DFT results

* α-cristobalite SiO2(101) surface with 4.9 single silanol groups/nm², reaction O-H* + Al(NMe2)3 → O-Al(NMe2)2* + HNMe2 (first ligand exchange), computational cell spanning 1.63 nm^2: r2SCAN+rVV10 product bond length r(Al–O) for the newly formed bond 1.70 Å